Computed values

crystal & case & functional & remark & result \\
\hline
interstitial H atom near the interface of a SiO2 layer on Si(001) & distance to interface 1 = 0.6 Å, in a-SiO2, CN(Si) = 2 at q = +1, CN(Si) = 1 at q = -1 & HSE06 & one site in one model; a metastable level; its rebonding leaves an atom further out short of a bond; this method missed its lab check & trap energy ET − EV for the 0/-1 transition, referenced to the Si valence band 0.79 eV; (0/-1) charge transition level below the CBM of Si 0.33 eV; defect level (0/-1) above EV of a-SiO2 4.40 eV; (0/-1) charge transition level below the CBM of amorphous SiO2 3.07 eV \\
vacant O site near the interface of the HfO2/SiO2 stack on the (110) face of Si & 0.1 Å into the amorphous HfO2 from interface 2, the first interface of SiO2 with HfO2, at a site bonded to 2 Hf + 1 Si & TASK & one site in one model; the same calculation in HSE06 missed its lab check & trap energy ET − EV for the +1/0 transition, referenced to the Si valence band 0.55 eV \\